Within r2SCAN, La2Ir2I (space group P-6m2) is found to have a cell volume per atom of 29.0 Å³ per atom.